Computed values

Q: What does rSCAN give for trigonal Mg<sub>5</sub>ZnO<sub>6</sub> (P-3m1) (remark: doubtful: it includes the strain energy of another functional's geometry)?
A: The formation energy is -2.8 eV atom⁻¹.

Q: What does SCAN+rVV10 give for cubic Rh<sub>7</sub>Co (Fm-3m) (remark: not the ground state)?
A: The formation energy is 0.0 eV atom⁻¹.

Task: estimate the r2SCAN-L result for rhombohedral Pb<sub>4</sub>CdSe<sub>2</sub>Te<sub>3</sub> (R3m).
Answer: formation energy -0.5 eV atom⁻¹

Task: estimate the DFT-PBEsol result for rhombohedral Sn<sub>5</sub>C<sub>2</sub>Si<sub>3</sub> (R3m).
Answer: formation energy 0.8 eV atom⁻¹

Task: estimate the hybrid DFT (HSE06) result for rhombohedral Pb<sub>3</sub>HgSe<sub>2</sub>Te<sub>2</sub> (R3m).
Answer: formation energy -0.4 eV atom⁻¹

Task: estimate the DFT (LDA) result for triclinic Zn<sub>3</sub>CdP<sub>8</sub> (P1) (remark: doubtful: it includes the strain energy of another functional's geometry).
Answer: formation energy -0.2 eV atom⁻¹

Q: What does RPA@r2SCAN give for rhombohedral TlBiSTe (R3m)?
A: The formation energy is -0.4 eV atom⁻¹.

Task: estimate the optPBE-vdW result for sodium scandium bismuth oxide (NaSc2BiO6) (R3).
Answer: formation energy -2.5 eV atom⁻¹

Q: What does SCAN+rVV10 give for tetragonal HfAu<sub>2</sub> (I4/mmm)?
A: The formation energy is -0.8 eV atom⁻¹.

Task: estimate the PET-MAD-S 1.6 (machine-learned potential) result for RbKPdCl4 (Pmmm).
Answer: formation energy -1.6 eV atom⁻¹

Task: estimate the optB88-vdW result for rubidium lanthanum thallium iodide (RbLaTl2I6) (R3) (remark: doubtful: it includes the strain energy of another functional's geometry).
Answer: formation energy -1.5 eV atom⁻¹

Q: What does SevenNet-0 (machine-learned potential) give for tetragonal Ag<sub>5</sub>InF<sub>8</sub> (I-4)?
A: The formation energy is -1.4 eV atom⁻¹.

Q: What does DFT (LDA) give for tetragonal Ti<sub>3</sub>RuRh<sub>2</sub> (P4/mmm)?
A: The formation energy is -0.7 eV atom⁻¹.

Task: estimate the DFT (LDA) result for tetragonal Cs<sub>2</sub>Mg<sub>2</sub>PBi (P4mm).
Answer: formation energy -0.7 eV atom⁻¹

Q: What does rMS-RPBEl give for BAl3N2As2 (P3m1)?
A: The formation energy is 0.1 eV atom⁻¹.

Q: What does SCAN give for tetragonal InGaS<sub>2</sub> (I4/mcm) (remark: doubtful: it includes the strain energy of another functional's geometry)?
A: The formation energy is -0.6 eV atom⁻¹.

Task: estimate the PBEsol+SOC result for hexagonal Hf<sub>4</sub>AuZnN<sub>2</sub> (P-6m2) (remark: doubtful: it includes the strain energy of another functional's geometry).
Answer: formation energy -1.1 eV atom⁻¹

Q: What does DFT-PBEsol give for monoclinic SrCa<sub>2</sub>PbTe<sub>4</sub> (P2/m)?
A: The formation energy is -1.3 eV atom⁻¹.

Q: What does DFT (r2SCAN) give for Zn2HgPI3 (Pm)?
A: The formation energy is -0.6 eV atom⁻¹.

Task: estimate the DFT (r2SCAN) result for trigonal ZrTa<sub>5</sub>C<sub>6</sub> (P-3m1).
Answer: formation energy -0.8 eV atom⁻¹

Q: What does DFT (r2SCAN) give for hexagonal KZnAs (P6<sub>3</sub>/mmc)?
A: The formation energy is -0.6 eV atom⁻¹.

Q: What does AM05 give for orthorhombic ScGaY<sub>2</sub>N<sub>4</sub> (Cmmm) (remark: doubtful: it includes the strain energy of another functional's geometry)?
A: The formation energy is -1.2 eV atom⁻¹.

Q: What does DFT (LDA) give for tetragonal Ti<sub>2</sub>Au<sub>4</sub>Ni<sub>2</sub>B (I4/mmm) (remark: doubtful: it includes the strain energy of another functional's geometry)?
A: The formation energy is 0.0 eV atom⁻¹.

Task: estimate the DFT-PBEsol result for Fe3MoAl2 (P3m1).
Answer: formation energy -0.1 eV atom⁻¹

Task: estimate the rev-vdW-DF2 result for 2H-YCuO2 (P63/mmc) (remark: doubtful: it includes the strain energy of another functional's geometry).
Answer: formation energy -2.6 eV atom⁻¹

Task: estimate the hybrid DFT (HSE06) result for orthorhombic SrLaKSSe<sub>2</sub> (Cmcm).
Answer: formation energy -1.9 eV atom⁻¹

Task: estimate the hybrid DFT (HSE06) result for Sb2Te2Se (P21/m) (remark: doubtful: it includes the strain energy of another functional's geometry).
Answer: formation energy -0.1 eV atom⁻¹

Q: What does DFT (LDA) give for hexagonal Hf<sub>2</sub>Al (P6<sub>3</sub>/mmc)?
A: The formation energy is -0.3 eV atom⁻¹.

Q: What does hybrid DFT (HSE06) give for MgY2Ag (Fm-3m) (remark: doubtful: it includes the strain energy of another functional's geometry)?
A: The formation energy is -0.2 eV atom⁻¹.

Task: estimate the rev-vdW-DF2 result for rhombohedral Ca<sub>4</sub>MgTe<sub>5</sub> (R-3m) (remark: doubtful: it includes the strain energy of another functional's geometry).
Answer: formation energy -1.5 eV atom⁻¹

Task: estimate the hybrid DFT (HSE06) result for rhombohedral ScInO (R-3m).
Answer: formation energy -2.2 eV atom⁻¹

Q: What does PET-OMat-S (machine-learned potential) give for monoclinic Nb<sub>2</sub>CuRh (C2/m)?
A: The formation energy is -0.2 eV atom⁻¹.